{"formula": "sodium-doped SnO with a dopant concentration of 10^16.3 cm⁻³, grown at 300 °C and anion share 1", "xc": "VASP (PBEsol)", "log10 of the hole concentration in cm⁻³": 19.35, "dopant supersaturation [eV]": -0.189}